PBEsol gives neutral hydrogen in an interstitial position in Cr3GaHfSe8 in #160 (26-atom supercell, referenced to the pure elements) a formation energy E_f of 0.61 eV.